{"compound": "HfOSe", "space_group": "P213", "method": "DFT (r2SCAN)", "incompressibility [GPa]": 141}
{"compound": "24R-silicon carbide", "space_group": "R3m", "observed": "SiC (β, F-43m): bulk modulus 220 GPa", "method": "DFT (r2SCAN)", "incompressibility [GPa]": 228}
{"compound": "NiPtO3", "space_group": "C2/m", "method": "r²SCAN+U", "incompressibility [GPa]": 170}
{"compound": "AlGeAs", "space_group": "P3m1", "method": "DFT (r2SCAN)", "incompressibility [GPa]": 73}
{"compound": "VO (vanadium monoxide)", "space_group": "P63/mmc", "method": "r²SCAN+U", "incompressibility [GPa]": 183}
{"compound": "hexagonal GaYO3", "space_group": "P63cm", "method": "DFT (r2SCAN)", "incompressibility [GPa]": 174}
{"compound": "Tb5P2S3", "space_group": "Immm", "method": "DFT (r2SCAN)", "incompressibility [GPa]": 98}
{"compound": "Ag3PS4", "space_group": "Pmn21", "method": "r²SCAN+rVV10", "incompressibility [GPa]": 54}
{"compound": "FeTaN2", "space_group": "P63/mmc", "method": "DFT (r2SCAN)", "incompressibility [GPa]": 285}
{"compound": "SnGa2LiSb", "space_group": "P-4m2", "method": "DFT (r2SCAN)", "incompressibility [GPa]": 48}
{"compound": "HfCl2", "space_group": "P63/mmc", "method": "r²SCAN+rVV10", "incompressibility [GPa]": 43}
{"compound": "Tl3VO4 (thallium(I) orthovanadate)", "space_group": "P63", "method": "DFT (r2SCAN)", "incompressibility [GPa]": 8}
{"compound": "MgSnAsP", "space_group": "R3m", "method": "DFT (r2SCAN)", "incompressibility [GPa]": 73}
{"compound": "HfPd2S6", "space_group": "P-3m1", "method": "r²SCAN+rVV10", "incompressibility [GPa]": 41}
{"compound": "Mo2Lu2O7", "space_group": "I41/a", "method": "r²SCAN+U", "incompressibility [GPa]": 202}
{"compound": "SrCaZr2O6", "space_group": "Pmc21", "method": "DFT (r2SCAN)", "incompressibility [GPa]": 160}
{"compound": "Al3CuDy", "space_group": "I4mm", "method": "DFT (PBEsol)", "incompressibility [GPa]": 95}
{"compound": "CaP (calcium monophosphide)", "space_group": "P-62m", "method": "DFT (r2SCAN)", "incompressibility [GPa]": 56}
{"compound": "MoTaTiScC4", "space_group": "P63mc", "method": "DFT (r2SCAN)", "incompressibility [GPa]": 276}
{"compound": "HfBi2O4S", "space_group": "P21/c", "method": "r²SCAN+rVV10", "incompressibility [GPa]": 118}
{"compound": "Cd4SiAs4", "space_group": "I41/amd", "method": "r²SCAN+rVV10", "incompressibility [GPa]": 44}
{"compound": "NdOF (neodymium oxyfluoride)", "space_group": "Pnma", "method": "r²SCAN+rVV10", "incompressibility [GPa]": 135}
{"compound": "ordered CuInSe1.5S0.5", "space_group": "C2", "method": "DFT (r2SCAN)", "incompressibility [GPa]": 64}
{"compound": "MgPb3S4", "space_group": "Pm-3m", "method": "r²SCAN+rVV10", "incompressibility [GPa]": 63}
{"compound": "W4YbC4", "space_group": "I4/m", "method": "DFT (r2SCAN)", "incompressibility [GPa]": 221}
{"compound": "ordered Ga0.5Al0.5As", "space_group": "P3m1", "method": "r²SCAN+rVV10", "incompressibility [GPa]": 76}
{"compound": "Tl2TiW2Se6", "space_group": "P-62m", "method": "r²SCAN+rVV10", "incompressibility [GPa]": 60}
{"compound": "ZrN", "space_group": "P63/mmc", "observed": "ZrN (Fm-3m): bulk modulus 248 GPa", "method": "r²SCAN+rVV10", "incompressibility [GPa]": 263}
{"compound": "AlZn", "space_group": "P63/mmc", "method": "DFT (r2SCAN)", "incompressibility [GPa]": 91}
{"compound": "Al2CO (aluminum monoxycarbide)", "space_group": "Pmc21", "method": "DFT (r2SCAN)", "incompressibility [GPa]": 166}
{"compound": "MgMoO4 (magnesium molybdate)", "space_group": "Pna21", "method": "r²SCAN+U", "incompressibility [GPa]": 58}
{"compound": "D03 trimanganese silicide", "method": "DFT (r2SCAN)", "incompressibility [GPa]": 194}